harmonic transition-state theory on RPBE//rev-vdW-DF2 predicts that the reaction MoH2Cp2* → MoHCp2* + H* on Mo(110) precovered with 1.1 (Cp) per nm² (A = 1.75 nm²) (remark: the barrier may be far too high, as the path may not begin at the reactant's lowest pose; only an estimate, as no saddle converged; may be too fast, as any rise to the separated fragments isn't counted) has a log10 of the reactive sticking coefficient at 300 °C, neglecting site blocking by the layer of 0.0.
LAK on r²SCAN geometries gives a Ga atom (neighbours O at 1.85, 1.89, 2.01 and 2.16 Å; nearest metal In at 3.00 Å; 1.78 Å from the defect) with the most spin in its sphere at an O vacancy (charge +1; the missing O was bonded to 1 In, 1 Ga and 1 Zn; nearest metals Ga at 1.8 Å, In at 2.3 Å, Zn at 2.6 Å, Ga at 3.4 Å and Zn at 3.5 Å) in amorphous In-Ga-Zn oxide (In:Ga:Zn = 2:1:1) (remark: not checked against measurements; a learned potential made the glass; it may ionize in a larger cell; the isotropic part lacks core polarization; this form is never the stable one in HSE06) a ⁶⁹Ga isotropic hyperfine coupling constant of 1888 MHz, a principal hyperfine parameter Aii(⁶⁹Ga), smallest by absolute value of 1830 MHz, an intermediate-magnitude principal value of the ⁶⁹Ga hyperfine tensor of 1834 MHz and a ⁶⁹Ga hyperfine tensor eigenvalue of greatest magnitude of 2001 MHz.
r²SCAN+rVV10//rev-vdW-DF2 gives C2H5 adsorbed on Ir(111) (remark: the same calculation in rev-vdW-DF2 missed its lab check) an E_f (vs. CH4(g), H2(g)) of 0.78 eV.
r²SCAN with HSE06 band edges gives ruthenium substituting for zirconium (RuZr) in monoclinic ZrO2 (remark: less sure for a partly filled d or f shell; an unsure finite-size correction; the host's gap may be too narrow) a (−2/−4) transition level above the valence band of 4.73 eV and a (−2/−4) transition level below the conduction band of 0.47 eV.
PBEsol on rescaled r²SCAN geometries predicts that N bound to a monovacancy in Ru (P6_3/mmc, #194) (nitrogen with 3 Ru in its first coordination shell) (remark: not checked against measurements) has a vacancy trapping energy of interstitial nitrogen neglecting zero-point energy (positive when trapping is favorable) of 1.27 eV and a zero-point-corrected vacancy binding energy E_bind of interstitial N (ZPE from r2SCAN, positive when binding is favorable) of 1.28 eV.
HSE06 on r²SCAN geometries predicts that a Ga atom (bonded to 5 O; 3.31 Å from the defect) at an O vacancy holding one H (charge -1; as H on metal; the missing O was bonded to 2 Ga and 2 Zn; nearest metals Ga at 1.4 Å, Ga at 1.7 Å, Ga at 2.1 Å, Ga at 3.0 Å and Ga at 3.6 Å) in amorphous Ga-Zn oxide (Ga:Zn = 5:1) (remark: such values missed their lab check; a learned potential made the glass; metals trap two of the electrons, and in HSE06 such forms are almost never as stable as charge +1) has a C_Q(⁷¹Ga) of -32.2 MHz.
r2SCAN predicts that the (10-13) symmetric tilt boundary about the [1-210] axis in hexagonal close-packed Zr (remark: not checked against measurements; r2SCAN puts another bulk phase lower) has an ideal work of separation referenced to relaxed pristine surfaces of 3.41 J/m².
rev-vdW-DF2//r²SCAN+rVV10 predicts that MeOH adsorbed on amorphous SiO2 with 4.1 Si-CH3 per nm² (adsorbed without dissociation, 0.69/nm²) (remark: not checked against measurements; one small patch, and a learned potential made the glass) has an E_ads (negative for stable adsorption) of -0.41 eV.
r²SCAN+rVV10 with HSE06 band edges predicts that cobalt substituting for zinc (CoZn) in sphalerite ZnTe (remark: this method missed its lab check on levels) has a ZPL (h⁺ capture at q = -1) of 1.42 eV, a Franck–Condon shift for hole capture at charge -1 of 0.16 eV, a ⟨ħω⟩ (h⁺ capture, initial q = -1) of 17 meV, a Huang–Rhys factor (lower bound) for hole capture in the -1 charge state of 9.0, a classical barrier height Eb for nonradiative h⁺ capture at q = -1 of 2.57 eV and a PL band width W(300 K) for hole capture by the -1 state of 0.22 eV.
HSE06 gives substitutional N at the O site in amorphous InGaZnO4 (mean over 3 sites with 1 In + 2 Ga + 1 Zn around the replaced O) (remark: a learned potential made the glass; not checked against measurements, and a related check on crystals missed) a (+1/−1) transition level above the valence band of 1.55 eV.
r²SCAN+rVV10//rev-vdW-DF2 predicts that the reaction RhCl3* + SiCl3* → RhCl2* + SiCl4* on Si-terminated MnP-type RhSi(011) (axes b < a < c) (remark: the same calculation in rev-vdW-DF2 missed its lab check; further bonds break past the saddle) has an ETS − EIS, with the reactants adsorbed separately as the initial state of 1.24 eV.
HSE06-D3(BJ)//r²SCAN+rVV10 predicts that the reaction AcOH → OAc* + H* (by O-H scission, opening one of the surface's Si-N bonds; AcOH = acetic acid) on β-Si3N4(0001) with 6.0 OH/nm² and 6.0 NH/nm² (supercell area of 1.50 nm²) (remark: r2SCAN+rVV10 missed its lab check on barriers; a higher saddle may lie on the way; a lower path may exist; the slab has a lower form) has an activation energy from the adsorbed state of 1.93 eV and an apparent barrier (transition state vs. separated reactants) of 1.15 eV.
HISS predicts that chromium substituting for gallium (CrGa) in monoclinic Ga2O3 (Ga site in a shell of 6 O, mean radius 2.00 Å, charge states +2 and +1 with net moments of 1 μB and 2 μB respectively, the +2 state being metastable) (remark: may be a broken-symmetry spin state; the carrier changes its orbital on the way; the host also self-traps holes; such barriers missed their lab check, and real ones can be far lower) has a classical barrier for hole capture at charge state +1 (configuration-coordinate diagram) of 0.14 eV and a Marcus barrier for hole capture in charge state +1 of 0.13 eV.
r²SCAN+rVV10 predicts that antipolar orthorhombic (Pbca) ZrO2 co-doped with 3.12 cat.% Ca and 3.12 cat.% Mo (no applied stress, one SQS realization with cell contents Zr30CaMoO64) has a V per cation of 33.68 Å³.
r²SCAN-D4//ωB97X-D3(BJ) predicts that the gas-phase ion-pair dissociation e⁻ + SiH2(OH) → SiH(OH)⁺ + H⁻ + e⁻ (remark: not checked against measurements) has a thermodynamic threshold (T = 0 K) of 10.40 eV.
ωB97M(2)//PBE0-D3(BJ) gives the gas-phase reaction NbCl4 → NbCl3 + Cl (remark: not checked against measurements) a ΔHr(T = 298 K) of 399.4 kJ/mol.